Computed values

## reaction MoO2I2(g) + 2 NH3(g) → Mo(s) + N2(g) + 2 H2O(g) + 2 HI(g)
ωB97M(2) with measured sublimation enthalpies results
remark: the same calculation in ωB97M-V missed its lab check
reaction enthalpy at 298 K: 1.02 eV

## reaction AlH3(N(CH3)3)(g) + 1/2 [RhCl3]2(g) → Rh(s) + AlCl3(g) + N(CH3)3(g) + 3/2 H2(g)
CCSD(T) with measured sublimation enthalpies results
reaction enthalpy at 298 K: -5.52 eV

## reaction Ru(C2H5)Cp(CO)2(g) + 2 CH3CH2OH(g) → Ru(s) + 2 CH3CHO(g) + 7/2 C2H4(g) + 2 CO(g)
ωB97M-V with measured sublimation enthalpies results
remark: this method missed its lab check
reaction enthalpy at 298 K: 2.90 eV

## reaction Ir(MeCp)(chd)(g) + 63/4 O2(g) → Ir(s) + 12 CO2(g) + 15/2 H2O(g), chd: 1,3-cyclohexadiene
ωB97M(2) with measured sublimation enthalpies results
remark: the same calculation in ωB97M-V missed its lab check
reaction enthalpy at 298 K: -67.99 eV

## reaction Ru(C6H6)(chd)(g) + 3 [AlH(CH3)2]2(g) → RuAl6(s) + 2 C6H6(g) + 1/2 H2(g) + 5 CH3(g) + 7 CH4(g), chd: 1,3-cyclohexadiene
ωB97M(2) with measured sublimation enthalpies and rev-vdW-DF2's formation energy of the solid results
remark: the same calculation in ωB97M-V missed its lab check
reaction enthalpy at 298 K: 4.03 eV

## reaction 2 Ni(EtCp)2(g) + 3 Al(CH3)3(g) → Ni2Al3(s) + 4 cyclo[C(CHCH3)CHCHCHCH](g) + 9/2 C2H4(g) + 13/2 H2(g)
ωB97M-V with measured sublimation enthalpies and rev-vdW-DF2's formation energy of the solid results
remark: this method missed its lab check
reaction enthalpy at 298 K: 4.85 eV

## net deposition reaction MoCl4 (g) + 8 SiH3Cl (g) -> MoSi2 (s) + 6 SiCl2 (g) + 12 H2 (g)
ωB97M-V with measured sublimation enthalpies and rev-vdW-DF2's formation energy of the solid results
remark: this method missed its lab check
reaction enthalpy at 298 K: 2.93 eV